Simulation summary

Within RPBE, oxygen diffusion along the (11-22)[1-100] symmetric tilt grain boundary in hexagonal close-packed ruthenium (remark: the same calculation in r2SCAN missed its lab check) is found to have a migration barrier of the interstitial O (along [1-100]) of 1.03 eV and a migration barrier of the interstitial O (along [11-2-3]) of 0.68 eV.